At the revPBE level, ScGaO3 (R32) shows a theoretical energy gap of 4.06 eV.

According to PET-OMAD-S (machine-learned potential), ZrTaHf2N4 (R-3m) has an elastic stiffness coefficient c44 of 195.4 GPa, a ν_VRH of 0.277, a vL (polycrystal) of 5.879 km s⁻¹, a S-wave velocity of the polycrystalline material of 3.267 km s⁻¹ and a Debye temperature ΘD from the average sound velocity of 483.8 K.